Simulation summary

* disilicon dinitride oxide [Cmc2$_{1}$, No. 36], N vacancy, charge -2, spin 1/2, about C1 symmetry, nucleus: O with 2 Si at 1.61 to 1.68 Å, 3.44 Å from the atom with the most spin: PBEsol on HSE06 geometries isotropic ¹⁷O hyperfine constant A$_{iso}$ -8.69 MHz, anisotropic part b of the ¹⁷O hyperfine interaction (A∥ = a$_{iso}$ + 2b) -2.68 MHz, ¹⁷O NQCC -4.22 MHz, spin density integrated over the atom's Voronoi cell 0.019 electrons
* Ta substituting for Al at the 180° domain wall on (10$\bar{1}$0) in wurtzite AlN, zigzag inversion domain boundary (IDB*), charge state q = +2, one defect per 185 Å² of wall, planar wall motion: r2SCAN+rVV10 (remark: not checked against measurements; uncorrected for its images' field, which can attract the wall) activation energy for the domain wall to step through the defect (easier direction) 5.167 eV, harder-direction activation barrier for a domain-wall step across the defect 5.339 eV, overall activation energy for the domain wall to cross the defect, easier direction 6.141 eV, highest overall energy barrier for domain-wall motion past the defect in the harder direction 6.141 eV
* titanium disilicide [Fddd, No. 70], anti-site disordering, LRO parameter 0.89, ordered = 1, random = 0: GGA-PBEsol mass per unit volume 4.12 g cm⁻³, ΔV/V$_{0}$ vs. the defect-free crystal with equal site count (uncertainty ≥ 0.5 percentage points) 1.3 %
* reaction TaCl$_{4}$I⁺(g) → TaCl$_{3}$I(g) + Cl⁺(g): ωB97M-V//ωB97X-D3(BJ) (remark: not checked against measurements) dissociation energy (T = 0 K) 7.32 eV
* gaseous GeF4(NH3)⁺, doublet, in loosely held pieces, cation of: amminetetrafluorogermanium: ωB97X-D3(BJ) distance between the closest pair of germanium and fluorine atoms 1.682 Å, d(Ge–N) 4.430 Å
* Co(0001) with adsorbed AlCl: r2SCAN+rVV10//rev-vdW-DF2 (remark: the same calculation in rev-vdW-DF2 missed its lab check) chemisorption or physisorption energy (negative if bound) -3.07 eV, ΔE$_{f}$ (vs. Al(s), HCl(g), H$_{2}$(g)) -2.30 eV
* diamond cubic silicon, interstitial Zr, total magnetization (μB): 2 for q = +2, 3 for q = +1: r²SCAN (remark: the spin is unsure; such barriers missed their lab check, and real ones can be far lower) electron capture barrier from Marcus theory (initial charge state +2) 1.72 eV, classical activation energy for hole capture at charge +1, from the CC diagram 0.01 eV, Marcus barrier for valence-band hole capture by the +1 charge state 0.01 eV
* Nb2N [P-31m], interstitial Al: r²SCAN (remark: not checked against measurements; it pushes an atom of N off its site) dissolution energy of Al, referenced to bulk Al 4.96 eV